With optB88-vdW, we obtain for a TiPd₂(0 0 1) slab (#139) (film 4.3 angstroms in thickness) an electron work function of 4.84 eV. Calculations on a PdNi₅(101̄0) slab (#189) (film 7.5 angstroms in thickness) with PBEsol+SOC yield an electron work function of 4.63 eV. Calculations on a FePt₄(1 0 0) slab (#87) (film 6.1 angstroms in thickness) with DFT (r2SCAN) yield an electron work function of 5.08 eV. Calculations on a nanosheet of GaAl₃N₃Sb with DFT (PBEsol) (remark: doubtful) yield an electron work function of 4.61 eV. With r2SCAN+D3(BJ), we obtain for an Au₃InGaSb(0 0 1) slab (#11) (film 8.1 angstroms in thickness) an electron work function of 4.29 eV. Calculations on a TaPd₂(0 0 1) slab (#139) (film 12.5 angstroms in thickness) with hybrid DFT (HSE06) yield an electron work function of 5.26 eV. With rev-vdW-DF2, we obtain for a Sc₄Pd₅Ag(1 1 0) slab (#123) (film 4.7 angstroms in thickness) an electron work function of 3.82 eV. With HISS, we obtain for the (100) surface of In8Al (I4/mmm) (10.1 Å film) an electron work function of 3.92 eV.